the electron-impact fragmentation of InCl$_2$Br gas into the cation InClBr⁺ and the atomic anion Cl⁻ was studied in r2SCAN-D4//ωB97X-D3(BJ) (remark: not checked against measurements), where its thermochemical threshold energy at 0 K equals 8.09 eV.
Within B2GP-PLYP-D3(BJ)//ωB97X-D3(BJ), the gas-phase ion-pair formation e⁻ + BCl3(PMe3) → BCl2(PMe3)⁺ + Cl⁻ + e⁻ (remark: not checked against measurements) is found to have a thermochemical threshold energy at 0 K of 6.42 eV.
the gas-phase ion-pair formation e⁻ + GeI → Ge⁺ + I⁻ + e⁻ was studied in B2GP-PLYP-D3(BJ)//ωB97X-D3(BJ) (remark: not checked against measurements), where its thermochemical threshold energy at 0 K equals 7.72 eV.
Within r2SCAN-D4//ωB97X-D3(BJ), the gas-phase dissociative ionization e⁻ + CF3CN → CF3C + N⁺ + 2 e⁻ (parent molecule: trifluoroacetonitrile) is found to have a thermochemical threshold energy at 0 K of 23.84 eV.
Within ωB97M-V//ωB97X-D3(BJ), the gas-phase reaction e + MoHF → MoH + F⁺ + 2e (remark: not checked against measurements) is found to have a thermochemical threshold energy at 0 K of 22.52 eV.
Within PBE0-D3(BJ)//ωB97X-D3(BJ), the gas-phase ion-pair formation e⁻ + SiMeI2 → SiI2⁻ + CH3⁺ + e⁻ (remark: not checked against measurements) is found to have a thermochemical threshold energy at 0 K of 10.36 eV.
the gas-phase DEA channel MnI(CO)$_3$ + e⁻ → MnI(CO)$_2$⁻ + CO was studied in B2GP-PLYP-D3(BJ)//ωB97X-D3(BJ) (remark: not checked against measurements; the double hybrid and the other functionals disagree; a ground state's spin is unsure), where its thermochemical threshold energy at 0 K equals 0.09 eV.
the gas-phase reaction e + Si(O)HBr → SiOBr + H⁺ + 2e was studied in B2GP-PLYP-D3(BJ)//ωB97X-D3(BJ) (remark: not checked against measurements), where its thermochemical threshold energy at 0 K equals 16.97 eV.
the gas-phase ion-pair formation e⁻ + SiCl2(OH)2 → SiCl(OH)2⁺ + Cl⁻ + e⁻ was studied in PBE0-D3(BJ)//ωB97X-D3(BJ) (remark: not checked against measurements), where its thermochemical threshold energy at 0 K equals 8.53 eV.
the gas-phase ion-pair formation e⁻ + Zr(CH2SiMe3)Cl3 → ZrCl3⁻ + CH2SiMe3⁺ (rearranged) + e⁻ was studied in PBE0-D3(BJ)//ωB97X-D3(BJ) (remark: not checked against measurements; a ground state's spin is unsure), where its thermochemical threshold energy at 0 K equals 8.23 eV.
Within PBE0-D3(BJ)//ωB97X-D3(BJ), the gas-phase dissociative ionization e⁻ + CH2NH2 → CH2=NH + H⁺ + 2 e⁻ (parent molecule: aminomethyl radical) (remark: not checked against measurements) is found to have a thermochemical threshold energy at 0 K of 15.38 eV.
Within ωB97M-V//ωB97X-D3(BJ), the gas-phase electron-impact dissociative ionization e + P(SH)$_3$ → P(SH)$_2$⁺ + SH + 2e (remark: not checked against measurements) is found to have a thermochemical threshold energy at 0 K of 9.91 eV.
the gas-phase dissociative ionization e⁻ + TaF5(py) → TaF5⁺ + pyridine + 2 e⁻ (py: pyridine) was studied in PBE0-D3(BJ)//ωB97X-D3(BJ) (remark: not checked against measurements), where its thermochemical threshold energy at 0 K equals 14.65 eV.
the gas-phase dissociative ionization e⁻ + RhMe(CO)3 → Rh(CO)3 + CH3⁺ + 2 e⁻ was studied in CCSD(T)//ωB97X-D3(BJ) (remark: not checked against measurements), where its thermochemical threshold energy at 0 K equals 12.29 eV.
dissociative ionization of gaseous Y(SH)$_3$ by electron impact to give Y(SH)$_2$ + SH⁺ + 2 e⁻ was studied in r2SCAN-D4//ωB97X-D3(BJ) (remark: not checked against measurements), where its thermochemical threshold energy at 0 K equals 14.47 eV.
the gas-phase ion-pair formation e⁻ + Co(tBu-dad) → Co⁺ + tBu-dad⁻ + e⁻ (tBu-dad: 1,4-di-tert-butyl-1,4-diazabutadiene) was studied in ωB97M-V//ωB97X-D3(BJ) (remark: not checked against measurements; a ground state's spin is unsure), where its thermochemical threshold energy at 0 K equals 9.18 eV.